Computed values

[r2SCAN+rVV10] layered hexagonal (held flat) AlN with Zn on 16.7% of the cation sites and Zr on 16.7% of the cation sites, clamped to the wurtzite phase's (0001) plane at -2% biaxial strain, one quasi-random Al32Zn8Zr8N48 cell: effective coordination number (ECN) of N = 3.2, mean bond length of nitrogen atoms = 1.840 angstrom